We ran GGA-PBEsol on a neutral Zr vacancy in Hf3Zr2N5 (C2/m) (30-atom cell, from the pure elements) (remark: doubtful: it relaxed to a cell whose proportions differ from the given one's by over 8%) and found that its formation energy E_f is 3.33 eV.

When a neutral missing Ti atom (v_Ti) in half-Heusler TiCoAs (24-atom supercell) is calculated with PW91, the M_tot per cell is 1.999 μB and the largest local magnetic moment (spin contribution) is 0.516 μB.

We ran LAK on a neutral native N interstitial (N_i) in ordered Ge0.5Si2.5N4 (I-4) (28-atom supercell) and found that its computed maximum bandgap in the neighbourhood of the Fermi energy is 2.037 eV and its computed energy gap between occupied and unoccupied states is 0.880 eV.

We ran GGA-PBEsol on Cu2ZrP2 (P-3m1) and found that its a-axis length is 3.771 Å, its cell length c is 6.081 Å, its ρ is 6.213 g cm⁻³, its average nearest-neighbor distance is 2.349 Å and its minimum atomic pair distance r_min is 2.270 Å.

When a neutral missing O atom (v_O) (site 4 of 5) in ordered KTa0.5Nb0.5O3 (Pm) (30-atom supercell) is calculated with GGA-PBEsol (remark: doubtful), the M_tot per cell is 0.371 μB and the largest local magnetic moment (spin contribution) is 0.065 μB.

We ran r²SCAN+rVV10 on 1T-chromium ditelluride and found that its cell volume per atom is 26.0 Å3/atom.

We ran PET-OMat-S (machine-learned potential) on In5GaSb6 (Pm) and found that its formation energy per atom is -0.11 eV atom⁻¹.

We ran r²SCAN on neutral Cu at an interstitial site (Cu_i) in rock-salt magnesium selenide (Fm-3m) (32-atom supercell) and found that its largest host-atom relaxation distance is 0.256 Å.

We ran GGA-PBEsol on Na2MgSe2 (P-4m2) and found that its ε_∞ (isotropic average) is 3.944, its static refractive index n(0) averaged over directions is 1.986 and its refractive index difference n_e − n_o is -0.117.

When Ta substituting for W in WMoO6 (P4mm) (1 in 4) is calculated with rev-vdW-DF2 (remark: doubtful: it includes the strain energy of another functional's geometry), the energy of substitution is -0.88 eV.

When ordered Ga0.2Al0.8Sb (Imm2) is calculated with PBE0@PBE, the computed band-gap energy is 2.12 eV. As measured, Ga0.2Al0.8Sb (alloy, F-43m) has a band gap of 1.49 eV (300 K, cast ingot, p-type 8.6e17 to 2.8e18 cm-3, optical).

We ran GGA-PBE on the (100) surface of Pb2SSe (P4/nmm) (8.6 Å film) and found that its ionisation energy is 4.52 eV.